Computed values

gaseous Ru(PhEt)(chd), name: (1,3-cyclohexadiene)(ethylbenzene)ruthenium; binary-encounter-Bethe (BEB) theory on Hartree-Fock orbitals with an ωB97M-V threshold (remark: not checked against measurements; Hartree-Fock's electronic state may differ from DFT's); ⟨σ_ion v⟩ for Maxwellian electrons at kT_e = 2 eV 2e-15 m³/s; ⟨σ_ion v⟩ for Maxwellian electrons at kT_e = 3 eV 1.1e-14 m³/s; ⟨σ_ion v⟩ for Maxwellian electrons at kT_e = 5 eV 6e-14 m³/s; ⟨σ_ion v⟩ for Maxwellian electrons at kT_e = 10 eV 2.8e-13 m³/s